Cu2ZnSnTeSe3 (Cm) / r2SCAN+SOC (remark: The undoped crystal's own electrons and holes change the coefficient by 10 μV/K or more up to 10¹⁹ per cm³ at 300 K, up to 10²⁰ at 600 K and up to 10²⁰ at 900 K, and the second set's often at heavier doping and lower temperature too. Those values, of which some even have their sign reversed, hang on the overlap, and on giving electrons and holes the same relaxation time. r2SCAN can close a real gap. HSE06 gives these bands a gap of 0.48 eV) / electrical conductivity per relaxation time σ/τ of the undoped material at 300 K: 1.0 ×10¹⁸ per Ω m s / electrical conductivity per relaxation time σ/τ of the undoped material at 600 K: 3.0 ×10¹⁸ per Ω m s / electrical conductivity per relaxation time σ/τ of the undoped material at 900 K: 5.9 ×10¹⁸ per Ω m s
NbSiAs (P4/nmm) / HSE06+SOC / electrical conductivity per relaxation time σ/τ of the undoped material at 300 K: 84 ×10¹⁸ per Ω m s / electrical conductivity per relaxation time σ/τ of the undoped material at 600 K: 95 ×10¹⁸ per Ω m s / electrical conductivity per relaxation time σ/τ of the undoped material at 900 K: 110 ×10¹⁸ per Ω m s